| compound | space group | theory | unit-cell edge length a [Å] | unit-cell parameter c [Å] | observed |
|---|---|---|---|---|---|
| tetragonal NdB$_{4}$ | P4/mbm | GGA-PBE | 7.237 | 4.121 | a = 7.217, c = 4.102 Å (tetragonal) |